DFT results

In6As5P [P31m] / DFT-HSE06 (remark: doubtful: it includes the strain energy of another functional's geometry) / mixing energy relative to InP and InAs in the P63mc structure 1.566 meV per atom